DFT results

Task: estimate the r2SCAN+rVV10//rev-vdW-DF2 result for SiHCl3(ads) on CoSi2(111) with Si termination (remark: the same calculation in rev-vdW-DF2 missed its lab check).
Answer: Ead (negative = bound) -0.41 eV and E_f [HCl(g)/SiH4(g)/H2(g) reference] -2.94 eV